Calculated properties

A sheet of WMo3O12 was studied in r²SCAN, where its a-axis length equals 3.755 angstrom, its unit-cell parameter b equals 7.449 angstrom, its mean distance to the closest neighbouring atom equals 1.795 angstrom, its distance between the outermost atomic planes equals 6.378 angstrom, its shortest O nearest-neighbour distance equals 1.663 angstrom and its distance from oxygen to the furthest atom in its first coordination sphere equals 1.942 angstrom. Within GGA-PBEsol, Mn3Fe4Co in C2/m, No. 12 (uniaxially strained by -1% along [100]) is found to have an a-axis length of 7.791 angstrom, a unit-cell parameter b of 5.571 angstrom, a unit-cell parameter c of 5.562 angstrom, a calculated density of 8.592 g/cm3, a mean distance to the closest neighbouring atom of 2.394 angstrom and a shortest Fe nearest-neighbour distance of 2.394 angstrom.